Calculated properties

Formula & Symmetry & Case & Functional & Remark & Result \\
\hline
Mo & Im-3m & Fe on Mo's site at the 1/2⟨111⟩ edge dislocation, Burgers vector 1/2⟨111⟩, line along ⟨112⟩, glide plane (110), one defect per 7.7 Å of line & PBEsol & - & shortest interatomic distance to Fe in the bulk crystal 2.7 Å; Löwdin charge of Fe in the bulk 0.49 e; Hirshfeld moment on the Fe atom in the bulk crystal 2.28 μB \\
hydroxylated monoclinic ZrO2(-111), with 4.5 bridging OH per nm² & - & O atom (in C2H7NOZr; bonded to H and Zr) of the adsorbed product of the step (O)2Zr(NMe2)2* + H2O → (O)2Zr(NMe2)(OH)* + HNMe2 (earlier: Zr(NMe2)4 binds at O-H and loses NMe2 as HNMe2, then the grafted group loses NMe2 as HNMe2 to another O-H), coverage 0.75 per nm² & r²SCAN ΔSCF on r²SCAN+rVV10 geometries & its lab check passed, but had no case like this; the product may have lower forms & O 1s binding energy (referenced to the vacuum level of the adsorbate-free surface, calibrated to one measured line) 536.09 eV; O 1s relative binding energy (substrate line set to zero) 1.43 eV; initial-state component of the O 1s binding energy shift with respect to the substrate line 0.00 eV; final-state contribution to the O 1s core-level shift relative to the substrate peak 1.43 eV \\
adsorbate-free Ag(111) surface & - & ordered monolayer of the thiol C12H10S (R-SH → RS* + ½ H2, R = biphenyl-4-yl), 3.47 molecules per nm², 1 per cell & BEEF-vdW on rev-vdW-DF2 geometries & this kind of calculation missed its lab check; without the metal adatoms that real thiolates bind; such changes were mostly too negative & work function shift relative to the uncoated surface -0.24 eV \\
Si3N4 on Si(111) & - & Si atom (bonded to 4 N at 1.67 to 1.86 Å; 1.7 Å from the defect's centre; 1.5 Å into the amorphous Si3N4 from the interface) at an N dangling bond (backed by two Si) (charge 0; spin moment 1 μB; 0.8 Å into the amorphous Si3N4 from the interface) in a stack & PBEsol ΔSCF on HSE06 geometries & atoms' shifts narrowly missed their lab check; one small model of the interface; not converged with the cell's size; the frozen core made Si's shifts 12% too large in test molecules & Si 2p initial-state shift referenced to the same atom without the defect -0.54 eV \\
bare m-WO3(001) surface & - & ordered monolayer of the amine C12H27N (R-NH2 → RNH2*, R = dodecyl) & r²SCAN+rVV10 on rev-vdW-DF2 geometries & this kind of calculation missed its lab check & energetically most favourable coverage on a per-molecule basis, of 1.84 and 3.69 3.69 molecules/nm² \\
additional N atom in a-TaN & - & in one cell, at the highest saddle of the easiest endless path, with nearby atoms Ta 1.96, Ta 2.29, Ta 2.36 Å away, without zero-point energy & PBEsol on rescaled r²SCAN geometries & not checked against measurements; exchange with the host's own atoms wasn't searched, and may be easier; for H in metallic glasses such barriers are mostly above the measured ones; a learned potential made the glass & permeation activation energy (per atom, referenced to gas-phase N2) 0.99 eV \\
first transition state in the aqueous cleavage of the Si-Sb bond of SiH2(OH)-SbH2 (a cluster model of antimony-doped silicon) by F⁻ & - & 3 further explicit waters, etchant at 1 mol/L, associative path; at this point: Si-F forms & ωB97M-V/SMD//B3LYP-D4 & - & Wiberg bond index of the Si–Sb bond to the leaving group 0.96; IAO partial charge of the central Si 0.88 e; leaving Sb atom charge (IAO) 0.15 e; bond order (Wiberg) of the nascent Si–F bond 0.18 \\
wurtzite aluminum nitride & - & Ti–H defect pair (Ti_{Al}–H_{i}), in its lowest form at each charge & HSE06 & not checked against measurements & hydrostatic strain-induced shift in formation energy for charge state q = 0 at ΔV/V = -1.5% 110 meV; hydrostatic strain-induced shift in formation energy for charge state q = 0 at ΔV/V = +1.5% -107 meV; change in defect formation energy at -2% biaxial strain in the (001) plane for charge state 0 174 meV; change in defect formation energy at +2% biaxial strain in the (001) plane for charge state 0 -197 meV; ΔE_form (-1% strain, uniaxial stress ∥ [100], q = 0, most stable orientation) 25 meV; ΔE_form (+1% strain, uniaxial stress ∥ [100], q = 0, most stable orientation) -38 meV \\
(0001) surface of 4H-SiC with H adsorbed on the remaining sites & - & reaction CH3* + H* → CH2* + H2(g) (elimination from an adsorbed fragment; the group's H leaves with the other site's H, and its C atom bonds to that site) at two neighbouring top atoms (Si-CH3 and Si-H), 0.98 nm² cell & transition-state theory on rev-vdW-DF2//r²SCAN+rVV10 & not checked against measurements & lg(k/s⁻¹) for passage through the transition state at 1100 °C 0.3; lg(k/s⁻¹) for passage through the transition state at 1350 °C 2.3; lg(k/s⁻¹) for passage through the transition state at 1600 °C 3.8 \\
ZrO2 in the tetragonal P42/nmc structure with Sc replacing 6.25% of the cations, charge-balanced by vacancies on 1.56% of the O sites & - & clamped to the polar phase's (001) plane at -3% biaxial strain, in its own lowest orientation, one quasi-random Zr30Sc2O63 cell & r²SCAN+rVV10 & not checked against measurements & mean optical dielectric constant 5.06 \\
β-Si3N4(0001) with 6.0 OH and 6.0 NH per nm² & - & etch step (*N)SiF3 + HF(g) + NH3(g) → *NH + NH3(g) + SiF4(g) (HF breaking the last Si-N back bond, with NH3 as the proton's relay; once the site has reacted with 2 HF), 1.50 nm² cell & rev-vdW-DF2//r²SCAN+rVV10 & r2SCAN+rVV10 missed its lab check on barriers; the surface is metastable, as it has a lower form & ΔETS vs. isolated reactants -0.32 eV; reverse activation energy from an intermediate 1.48 eV; overall energy barrier (largest increase from any state to a subsequent one, including desorption) 1.24 eV \\
intermetallic CuAu3 & #221 & - & RPBE + Boltzmann transport & the same calculation in r2SCAN missed its lab check & phonon-limited electron mean free path at 295 K, calculated as ρλ divided by the phonon-limited resistivity 19.7 nm; λe (current-weighted, T = 295 K) 21.4 nm \\